First-principles data

At the rev-vdW-DF2 level, the reaction Ru(dmpd)2* + O* → Ru(CH3C(CH2)CHC(CH2)CH2)(dmpd)* + OH* on Ru(10-15) (dmpd: 2,4-dimethylpentadienyl) (remark: a much lower path may exist) shows a C-H distance in the transition state (breaking bond) of 1.45 Å, a H-O distance in the transition state (forming bond) of 1.23 Å, a magnitude of the transition state's imaginary frequency (rigid slab) of 1575 cm-1, a net Bader charge on the adsorbate in the transition state of -1.57 e and a zero-point correction to the forward barrier of -0.16 eV.